When an O atom (bonded to 3 Ga and 1 Zn; to 3 Ga without the defect; 3.18 Å from the defect) at an O vacancy holding one H (charge +1; as H on metal; the missing O was bonded to 1 In, 1 Ga and 1 Zn; nearest metals Ga at 1.9 Å, In at 2.1 Å, Zn at 2.2 Å, Ga at 3.5 Å and Zn at 3.6 Å) in In-Ga-Zn oxide (amorphous, 1:4:1 metal atomic ratio) is calculated with LAK on r2SCAN geometries (remark: such values missed their lab check; a learned potential made the glass; the sign means little, as η is near 1), the C_Q (e²qQ/h) of ¹⁷O is -1.91 MHz. When tin adatom on free-standing single-layer phosphorene is calculated with rev-vdW-DF2 (remark: not checked against measurements), the binding energy of the free neutral atom to the sheet (positive if bound) is 2.03 eV.